Simulation summary

| compound | system | theory | remark | result |
|---|---|---|---|---|
| product complex of the gas-phase reaction Si(CH3)3(OCH3) + Si(OH)(OSiH3)3 → Si(CH3)3(OSi(OSiH3)3) + CH3OH | singlet; second reactant: a molecular model of a lone silanol; surface modeled: silica | ωB97X-D3(BJ) | - | d(H–O) for the bond formed by the reaction 0.97 Å; MBO of the H–O bond that forms in the reaction 0.94 |
| reactant complex of the gas-phase protolysis Rh(acac)3 + HCl → Rh(acac)2Cl + Hacac | singlet; Hacac: acetylacetone (enol), acac: acetylacetonate | ωB97X-D3(BJ) | - | d(H–O) for the bond formed by the reaction 1.77 Å; MBO of the H–O bond that forms in the reaction 0.04 |
| transition state of the gas-phase silylation Ir(acac)(cod) + SiH4 → Ir(SiH3)(cod) + Hacac | singlet path, step 1 of 2; Hacac: acetylacetone (enol), acac: acetylacetonate, cod: 1,5-cyclooctadiene | ωB97X-D3(BJ) | - | d(H–O) for the bond formed by the reaction 2.41 Å; MBO of the H–O bond that forms in the reaction 0.00 |
| the gas-phase reaction Hf(MeCp)2(CH3)2 + SiH3OH → Hf(OSiH3)(MeCp)(CH3)2 + MeCpH | second reactant: a molecular model of a lone silanol, in its smallest model; surface modeled: silica; MeCpH: 1-methylcyclopentadiene | ωB97X-D3(BJ) | - | reacting H-O bond distance in reactant 2 0.96 Å; Mayer bond order in reactant 2 of the H–O bond involved in the reaction 0.94 |
| MoOCl3···H2O reactant complex on the gas-phase addition pathway to Mo(OH)2Cl3 | doublet | ωB97X-D3(BJ) | - | d(H–O) for the bond broken by the reaction 0.97 Å; Mayer bond order of the reaction's scissile H–O bond 0.94; d(Mo–O) for the bond formed by the reaction 2.20 Å; MBO of the Mo–O bond that forms in the reaction 0.36; d(H–O) for the bond formed by the reaction 3.57 Å; MBO of the H–O bond that forms in the reaction 0.00 |
| gas-phase transition structure for the formation of Si(CH3)3(NHSi(NH2)3) and CH3OH from Si(CH3)3(OCH3) and Si(NH2)4 | singlet path; second reactant: a molecular model of an amino group; surface modeled: silicon nitride | ωB97X-D3(BJ) | - | incipient H–O bond distance 1.46 Å; MBO of the forming H–O bond 0.26 |
| transition state of the gas-phase reaction CoCp(CO) + Si(OH)(CH3)(OSiH3)2 → CoH(OSi(CH3)(OSiH3)2)Cp(CO) | singlet path; second reactant: a molecular model of a silanol beside a methyl; surface modeled: a low-k organosilicate | ωB97X-D3(BJ) | - | length of the breaking H–O bond 1.40 Å; order of the breaking hydrogen-oxygen bond from Mayer analysis 0.25; incipient Co–H bond distance 1.47 Å; MBO of the forming Co–H bond 0.62; incipient Co–O bond distance 1.92 Å; MBO of the forming Co–O bond 0.55 |
| pre-reaction complex of the gas-phase reaction CH3CH2OH + Si(OCH3)(OSiH3)3 → Si(OH)(OSiH3)3 + CH3CH2OCH3 | singlet; second reactant: a molecular model of a methoxy group; surface modeled: silica | ωB97X-D3(BJ) | - | d(H–O) for the bond broken by the reaction 0.97 Å; Mayer bond order of the reaction's scissile H–O bond 0.94; d(C–O) for the bond broken by the reaction 1.42 Å; Mayer bond order of the reaction's scissile C–O bond 0.87; d(H–O) for the bond formed by the reaction 2.08 Å; MBO of the H–O bond that forms in the reaction 0.03 |
| transition state for gas-phase addition of H2O to RuOF4 to form Ru(OH)2F4 | singlet path | ωB97X-D3(BJ) | spin-contaminated | length of the breaking H–O bond 1.34 Å; order of the breaking hydrogen-oxygen bond from Mayer analysis 0.33; incipient Ru–O bond distance 2.00 Å; MBO of the forming Ru–O bond 0.81; incipient H–O bond distance 1.14 Å; MBO of the forming H–O bond 0.58 |
| the transition state of the gas-phase addition RuOF4 + CH3OH → Ru(CH3O)(OH)F4 | triplet path | ωB97X-D3(BJ) | spin-contaminated | length of the breaking H–O bond 1.30 Å; order of the breaking hydrogen-oxygen bond from Mayer analysis 0.35; incipient Ru–O bond distance 1.96 Å; MBO of the forming Ru–O bond 0.73; incipient H–O bond distance 1.17 Å; MBO of the forming H–O bond 0.57 |
| transition state of the gas-phase reaction MoOF4 + SiF(OH)(OSiH3)2 → Mo(OSiF(OSiH3)2)(OH)F4 | singlet path; second reactant: a molecular model of a silanol beside a fluoride; surface modeled: silica | ωB97X-D3(BJ) | - | length of the breaking H–O bond 1.31 Å; order of the breaking hydrogen-oxygen bond from Mayer analysis 0.31; incipient Mo–O bond distance 2.05 Å; MBO of the forming Mo–O bond 0.65; incipient H–O bond distance 1.15 Å; MBO of the forming H–O bond 0.56 |
| gas-phase reaction Ru(tmm)(CO)2 + HOSiH2OSiH2OH → RuH(OSiH2OSiH2OH)(tmm)(CO)2 | second reactant: a molecular model of a pair of neighbouring silanols; surface modeled: silica; tmm: trimethylenemethane | ωB97X-D3(BJ) | the new group bends back onto the metal, which a surface may not allow; a species has a lower, rearranged form; a species is a high-lying triplet, not what would really form | hydrogen–oxygen distance across the broken bond in the product 2.61 Å; H-O Mayer BO (cleaved bond, product) 0.00; r_Ru–H (new bond, product geometry) 1.56 Å; Mayer bond order of the product's new ruthenium–hydrogen bond 0.87; r_Ru–O (new bond, product geometry) 2.05 Å; Mayer bond order of the product's new ruthenium–oxygen bond 0.49 |
| gas-phase reaction Hf(CH3O)3Cp + HOSiH2OSiH2OH → Hf(OSiH2OSiH2OH)(CH3O)2Cp + CH3OH | second reactant: a molecular model of a pair of neighbouring silanols; surface modeled: silica | ωB97X-D3(BJ) | - | r_H–O (new bond in product 2) 0.96 Å; Mayer bond order between the newly bonded H and O atoms in the second product 0.98 |
| gas-phase reaction C6H5NH2 + Si(OH)(OSiH3)3 → H2O + Si(OSiH3)3(NHC6H5) | second reactant: a molecular model of a lone silanol; surface modeled: silica | ωB97X-D3(BJ) | - | d(H–O) of the new bond in the first product 0.96 Å; Mayer bond order of the new H-O bond in the first product 1.00; r_Si–N (new bond in product 2) 1.71 Å; Mayer bond order between the newly bonded Si and N atoms in the second product 1.18; Hirshfeld (stockholder) charge on the reaction-centre Si of the second product 0.59 e |
| transition state of the gas-phase reaction Mo(CO)5 + SiH3OH → MoH(OSiH3)(CO)5 | singlet path; second reactant: a molecular model of a lone silanol, in its smallest model; surface modeled: silica | ωB97X-D3(BJ) | - | length of the breaking H–O bond 1.55 Å; order of the breaking hydrogen-oxygen bond from Mayer analysis 0.19; incipient Mo–H bond distance 1.71 Å; MBO of the forming Mo–H bond 0.50; incipient Mo–O bond distance 2.19 Å; MBO of the forming Mo–O bond 0.47 |
| the gas-phase reaction CoCp(CO) + Si(OH)(NH2)3 → CoH(OSi(NH2)3)Cp(CO) | second reactant: a molecular model of a silanol on nitride; surface modeled: silicon nitride | ωB97X-D3(BJ) | - | hydrogen–oxygen distance across the broken bond in the product 2.37 Å; H-O Mayer BO (cleaved bond, product) 0.00; r_Co–H (new bond, product geometry) 1.44 Å; Mayer bond order of the product's new cobalt–hydrogen bond 0.83; r_Co–O (new bond, product geometry) 1.87 Å; Mayer bond order of the product's new cobalt–oxygen bond 0.79 |
| transition state of the gas-phase protolysis Ir(acac)(cod) + HCl → Ir(cod)Cl + Hacac | singlet path; Hacac: acetylacetone (enol), acac: acetylacetonate, cod: 1,5-cyclooctadiene | ωB97X-D3(BJ) | - | incipient H–O bond distance 1.25 Å; MBO of the forming H–O bond 0.34 |
| transition state of the gas-phase reaction Si(OCH3)3(CH2CH2CH3) + SiH3NHSiH3 → Si(OCH3)2(N(SiH3)2)(CH2CH2CH3) + CH3OH | singlet path; second reactant: a molecular model of an imide bridge; surface modeled: silicon nitride | ωB97X-D3(BJ) | - | incipient H–O bond distance 1.09 Å; MBO of the forming H–O bond 0.62 |
| gas-phase reaction Mo(CO)5 + SiF(OH)(OSiH3)2 → MoH(OSiF(OSiH3)2)(CO)5 | second reactant: a molecular model of a silanol beside a fluoride; surface modeled: silica | ωB97X-D3(BJ) | the product's new H bridges the metal and a ligand's carbon | hydrogen–oxygen distance across the broken bond in the product 2.59 Å; H-O Mayer BO (cleaved bond, product) 0.02; r_Mo–H (new bond, product geometry) 1.79 Å; Mayer bond order of the product's new molybdenum–hydrogen bond 0.53; r_Mo–O (new bond, product geometry) 2.08 Å; Mayer bond order of the product's new molybdenum–oxygen bond 0.57 |
| an intermediate of the gas-phase protolysis Ir(acac)(cod) + HI → Ir(cod)I + Hacac | singlet, whose only reacting bonds are the old Ir-O and the new Ir-I, off the path; Hacac: acetylacetone (enol), acac: acetylacetonate, cod: 1,5-cyclooctadiene | ωB97X-D3(BJ) | - | d(H–O) for the bond formed by the reaction 2.46 Å; MBO of the H–O bond that forms in the reaction 0.00 |
| gas-phase reaction CH3C(O)OH + Si(O)(OSiH3)2 → Si(OH)(OSiH3)2(OC(O)(CH3)) | second reactant: a molecular model of a silanone, which is an Si=O; surface modeled: silica | ωB97X-D3(BJ) | - | hydrogen–oxygen distance across the broken bond in the product 2.42 Å; H-O Mayer BO (cleaved bond, product) 0.00; r_H–O (new bond, product geometry) 0.96 Å; Mayer bond order of the product's new hydrogen–oxygen bond 0.91; r_Si–O (new bond, product geometry) 1.69 Å; Mayer bond order of the product's new silicon–oxygen bond 1.09 |
| pre-reaction complex for the gas-phase reaction MoOF4 + SiH3OH → Mo(OSiH3)(OH)F4 | singlet; second reactant: a molecular model of a lone silanol, in its smallest model; surface modeled: silica | ωB97X-D3(BJ) | - | d(H–O) for the bond broken by the reaction 0.96 Å; Mayer bond order of the reaction's scissile H–O bond 0.93; d(Mo–O) for the bond formed by the reaction 2.36 Å; MBO of the Mo–O bond that forms in the reaction 0.24; d(H–O) for the bond formed by the reaction 4.50 Å; MBO of the H–O bond that forms in the reaction 0.00 |
| transition state of the gas-phase reaction CoCp(CO) + SiH3OH → CoH(OSiH3)Cp(CO) | triplet path; second reactant: a molecular model of a lone silanol, in its smallest model; surface modeled: silica | ωB97X-D3(BJ) | - | length of the breaking H–O bond 1.58 Å; order of the breaking hydrogen-oxygen bond from Mayer analysis 0.14; incipient Co–H bond distance 1.47 Å; MBO of the forming Co–H bond 0.67; incipient Co–O bond distance 1.94 Å; MBO of the forming Co–O bond 0.63 |
| transition state for gas-phase addition of H2O to VOCl3 to form V(OH)2Cl3 | singlet path | ωB97X-D3(BJ) | - | length of the breaking H–O bond 1.29 Å; order of the breaking hydrogen-oxygen bond from Mayer analysis 0.34; incipient V–O bond distance 1.98 Å; MBO of the forming V–O bond 0.81; incipient H–O bond distance 1.14 Å; MBO of the forming H–O bond 0.54 |